DFT results

Calculations on CuGe₁₃Si₁₇P (Pm, no. 6) with DFT (r2SCAN) yield a Cu 3d projected DOS at the Fermi level (states/eV per Cu atom) of 0.18, a Ge 4s projected DOS at the Fermi level (states/eV per Ge atom) of 0.009, a Ge 4p projected DOS at the Fermi level (states/eV per Ge atom) of 0.025, a Si 3p projected DOS at the Fermi level (states/eV per Si atom) of 0.057 and a P 3p projected DOS at the Fermi level (states/eV per P atom) of 0.22. With DFT (r2SCAN), we obtain for quasi-skutterudite Sn₁₃Rh₄Sr₃ (Pm3̄n, no. 223) a Sr 4d projected DOS at the Fermi level (states/eV per Sr atom) of 0.31, a Rh 4d projected DOS at the Fermi level (states/eV per Rh atom) of 0.35, a Sn 5s projected DOS at the Fermi level (states/eV per Sn atom) of 0.084 and a Sn 5p projected DOS at the Fermi level (states/eV per Sn atom) of 0.43. Calculations on SnCu₄Y₂Ge₃ (P4̄m2, no. 115) with DFT (r2SCAN) yield an Y 4d projected DOS at the Fermi level (states/eV per Y atom) of 0.48, a Cu 3d projected DOS at the Fermi level (states/eV per Cu atom) of 0.12, a Sn 5s projected DOS at the Fermi level (states/eV per Sn atom) of 0.082, a Sn 5p projected DOS at the Fermi level (states/eV per Sn atom) of 0.30, a Ge 4s projected DOS at the Fermi level (states/eV per Ge atom) of 0.047 and a Ge 4p projected DOS at the Fermi level (states/eV per Ge atom) of 0.37. Calculations on Y7SbAs5 (Cmcm) with r2SCAN+rVV10 yield an Y 4d projected DOS at the Fermi level (states/eV per Y atom) of 0.43, a Sb 5s projected DOS at the Fermi level (states/eV per Sb atom) of 0.003, a Sb 5p projected DOS at the Fermi level (states/eV per Sb atom) of 0.059, an As 4s projected DOS at the Fermi level (states/eV per As atom) of 0.003 and an As 4p projected DOS at the Fermi level (states/eV per As atom) of 0.049. With DFT (r2SCAN), we obtain for Cu₂Rh₃Sb (P3̄m1, no. 164) a Rh 4d projected DOS at the Fermi level (states/eV per Rh atom) of 0.99, a Cu 3d projected DOS at the Fermi level (states/eV per Cu atom) of 0.34, a Sb 5s projected DOS at the Fermi level (states/eV per Sb atom) of 0.030 and a Sb 5p projected DOS at the Fermi level (states/eV per Sb atom) of 0.12. With DFT (r2SCAN), we obtain for La4FeSn8 (Pmm2) a La 5d projected DOS at the Fermi level (states/eV per La atom) of 0.42, a La 4f projected DOS at the Fermi level (states/eV per La atom) of 0.068, a Fe 3d projected DOS at the Fermi level (states/eV per Fe atom) of 0.84, a Sn 5s projected DOS at the Fermi level (states/eV per Sn atom) of 0.025 and a Sn 5p projected DOS at the Fermi level (states/eV per Sn atom) of 0.26. Calculations on PuSeS (P2₁/c, no. 14) with DFT (r2SCAN) yield a Pu 6d projected DOS at the Fermi level (states/eV per Pu atom) of 0.097, a Pu 5f projected DOS at the Fermi level (states/eV per Pu atom) of 1.57, a Se 4p projected DOS at the Fermi level (states/eV per Se atom) of 0.18 and a S 3p projected DOS at the Fermi level (states/eV per S atom) of 0.029. With DFT (r2SCAN), we obtain for PdAuSb4 (P21/c) a Pd 4d projected DOS at the Fermi level (states/eV per Pd atom) of 0.28, an Au 5d projected DOS at the Fermi level (states/eV per Au atom) of 0.18, a Sb 5s projected DOS at the Fermi level (states/eV per Sb atom) of 0.078 and a Sb 5p projected DOS at the Fermi level (states/eV per Sb atom) of 0.44.